Calculated properties

| Crystal | Symmetry | System | Functional | Result |
|---|---|---|---|---|
| AgGaSSe | - | sheet | DFT-PBE | average nearest-neighbour interatomic distance 2.473 Å; vertical height h between the lowest and highest atoms 4.761 Å; lattice parameter a 3.827 Å; ⟨d⟩ from the Ag site to its 4 NNs 2.518 Å |
| HfRu₃AlN₃ | P6̄m2 | on the lattice of HfTi3AlN3 | DFT (r2SCAN) | average nearest-neighbour interatomic distance 2.170 Å; average distance from the Ru site to its first coordination shell 2.162 Å |
| GeBi2Te4 | - | sheet | DFT-PBEsol | average nearest-neighbour interatomic distance 3.000 Å; vertical height h between the lowest and highest atoms 10.93 Å; lattice parameter a 4.284 Å; ⟨d⟩ from the Ge site to its 6 NNs 2.965 Å |
| VReS₄ | - | sheet, on the lattice of MoReS4 | DFT-PBE | average nearest-neighbour interatomic distance 2.369 Å; vertical height h between the lowest and highest atoms 3.027 Å; ⟨d⟩ from the V site to its 6 NNs 2.365 Å |
| Pb₂ZrSnO₆ | I4mm | on the lattice of Pb2ZrTiO6 | DFT-PBEsol | average nearest-neighbour interatomic distance 2.111 Å; ⟨d⟩ from the Sn site to its 6 NNs 2.027 Å |
| Ge4TiSnO8 | P2/m | on the lattice of Ge4HfSnO8 | DFT-PBEsol | average nearest-neighbour interatomic distance 1.996 Å; ⟨d⟩ from the Ti site to its 6 NNs 2.002 Å |
| PtNiGe | Pm | +2% uniaxial strain along [001], other dimensions held | DFT-PBEsol | average nearest-neighbour interatomic distance 2.395 Å; minimum first-shell distance around Pt 2.430 Å; maximum distance from Pt to its first-shell neighbors 3.070 Å |
| BaNi2P2O8 | R-3 | +1.5% biaxial strain in the (10-10) plane, other dimensions held | DFT-PBEsol | average nearest-neighbour interatomic distance 1.728 Å; minimum first-shell distance around O 1.529 Å; maximum distance from O to its first-shell neighbors 1.571 Å |
| MgCd₂SnO₄ | P3m1 | on the lattice of MgCd2ZnO4 | DFT-PBE | average nearest-neighbour interatomic distance 2.073 Å; ⟨d⟩ from the Sn site to its 4 NNs 2.222 Å |
| ordered Ge₀.₂₅Si₀.₇₅C | P3m1 | +1.5% uniaxial strain along [0001], other dimensions held | DFT-PBEsol | average nearest-neighbour interatomic distance 1.907 Å; minimum first-shell distance around C 1.894 Å; maximum distance from C to its first-shell neighbors 2.015 Å |
| ordered Nb₀.₂₅Ta₀.₇₅Si | Pmm2 | on the lattice of ZrTa3Si4 | DFT (LDA) | average nearest-neighbour interatomic distance 2.651 Å; ⟨d⟩ from the Nb site to its 10 NNs 2.771 Å |
| gallium mononitride (GaN) | - | +3.6% biaxial strain in the (11-20) plane, other dimensions held | DFT-PBEsol | average nearest-neighbour interatomic distance 1.982 Å; minimum first-shell distance around Ga 1.982 Å; maximum distance from Ga to its first-shell neighbors 2.013 Å |